{"formula": "PbSnO2S", "sg": "P4/mmm", "xc": "r2SCAN meta-GGA", "volume [Å³ per atom]": 17}
{"formula": "ordered Si2.5Ge0.5C2", "sg": "Imm2", "xc": "DFT (PBEsol)", "volume [Å³ per atom]": 12}
{"formula": "cubic perovskite CsCdF3", "sg": "Pm-3m", "case": "+1% biaxial strain in the (111) plane", "xc": "DFT (PBE)", "remark": "without LO-TO splitting", "highest optical phonon frequency at Γ [cm-1]": 326}
{"formula": "Sc6BiSb", "sg": "P-6m2", "xc": "DFT-LDA", "DOS near EF (about ±0.2 eV) [states/eV per atom]": 1.438}
{"formula": "VWCN", "sg": "R3m", "case": "+2% uniaxial strain along [0001]", "xc": "SevenNet-0 (machine-learned potential)", "volume [Å³ per atom]": 10}
{"formula": "MgCd2O3", "sg": "Imm2", "xc": "DFT (PBE)", "E_form [eV/atom]": -1.5}
{"formula": "CoMnAs2", "sg": "Pmn2_1", "xc": "DFT (PBE)", "DOS near EF (about ±0.2 eV) [states/eV per atom]": 0.831, "spin polarization around the Fermi energy [%]": -63.33, "maximum atom-resolved spin moment [Bohr magnetons]": 1.506}
{"formula": "Hf3Nb3Al2C4", "sg": "P3m1", "case": "at 6 GPa", "xc": "DFT (PBE)", "DOS near EF (about ±0.4 eV) [states/eV per atom]": 0.307}